According to r2SCAN+rVV10, GaN(10-10), with one F on each top Ga and one H on each top N, after adsorbing 2.0 HF per nm² (0.99 nm² cell) (remark: from a provisional projection) has a mean H-F ICOHP (added H bonded to 1 F) of -9.22 eV and a mean H-F bond order ICOBI (added H bonded to 1 F) of 0.65.